First-principles data

formula & system & method & remark & result \\
\hline
clean Ru(0001) surface & reaction HfCp(NMe2)3 → C11H22HfN3* + H* (by C-H scission; HfCp(NMe2)3 = (cyclopentadienyl)tris(dimethylamido)hafnium) at a full inhibitor layer of benzenethiol (bound by PhSH → C6H5* + S* + ½ H2; 1.9 per nm²), 1.57 nm² cell, gas at 10 Pa & transition-state theory on optB88-vdW//r2SCAN+rVV10 & not checked against measurements; the inhibitors move aside, over an unknown barrier; with estimated vibrations & Arrhenius activation energy E_a with the adsorbed state as initial state, T = 250 °C 1.45 eV; log10(k/s⁻¹) from the adsorbed state at 250 °C -5.6; log10 γ (γ = reaction probability per collision) at 250 °C -15.5 \\
gaseous GaCl2(dmae) & name: dichloro(2-dimethylaminoethoxo)gallium & PBE0-D3(BJ)//ωB97X-D3(BJ) & not checked against measurements & ionization energy without geometry relaxation 9.48 eV; IP_ad 8.90 eV; adiabatic electron affinity (AEA) for forming the rearranged anion 0.44 eV; vertical detachment energy of the rearranged anion 3.04 eV \\
SiH2I2 on an unsupported h-BN monolayer & coverage 0.74 per nm², intact & r2SCAN+rVV10 & not checked against measurements & adsorption energy (negative if bound) -0.39 eV \\
Cu(100) with 1.0 I/nm² on the terrace & etch step *Cu + *I → CuI(g) (the Cu is an adatom, and takes I from the terrace), 1.01 nm² cell & rev-vdW-DF2//r2SCAN+rVV10 & not checked against measurements & ΔE_rxn (to separated products) 3.06 eV; ΔE_rxn before desorption of the products 0.09 eV; reaction energy of the product desorption step 2.96 eV \\